Calculations on monoclinic C4H12CuN2O6 (C2/c) with vdW-DF-C09 yield a net magnetic moment μ of 0.0 μB/atom.
Calculations on orthorhombic CsAsS3 (Immm) with DFT (r2SCAN) yield a calculated band gap of 1.7 eV.
Calculations on trigonal ordered HgBeSe0.5Te1.5 (P3m1) with DFT-PBEsol yield a formation enthalpy of -0.2 eV per atom.
Calculations on rhombohedral AuRhO2 (R-3m) with mBJ yield a strong optical absorption onset E_onset at 10 μm⁻¹ of 1.914 eV, a reflectance R at λ = 589 nm of 36.63 %, a RI at 589 nm of 3.786, an absorption index k at 589 nm of 0.995, a RI at 193 nm of 1.807 and an absorption index k at 193 nm of 1.037.
With optB88-vdW, we obtain for cubic Pb2AlNbO6 (Fm-3m) (remark: without LO-TO splitting) a highest phonon wavenumber at q = 0 (without LO–TO splitting) of 786 cm-1.
With DFT-PBEsol, we obtain for Hf3WO8 (P-4m2) an average volume per atom of 11 Å3/atom.
Calculations on triclinic C4F4S3 (P-1) with HISS+SOC yield a calculated band gap of 4.2 eV.
Calculations on IrAl8 (I4/mmm) (-1.5% biaxial strain in the (110) plane) with DFT-PBEsol yield an average volume per atom of 15 Å3/atom.
With DFT-PBEsol, we obtain for orthorhombic CoCu3 (Cmmm) a net magnetic moment μ of 0.3 μB/atom.
With DFT (r2SCAN), we obtain for monoclinic Nb2Se3 (P2_1/m) a DOS within ~0.2 eV of E_F of 0.460 states/eV per atom.
Calculations on orthorhombic C2H6Br5SeTa (Cmc2_1) with rVV10 (remark: without LO-TO splitting) yield a highest phonon wavenumber at q = 0 (without LO–TO splitting) of 3092 cm-1.
With DFT (r2SCAN), we obtain for tetragonal NaAlSe2 (I-42d) (under uniaxial strain of +0.8% in the [110] direction) an effective mass of electrons of 0.24 m_0.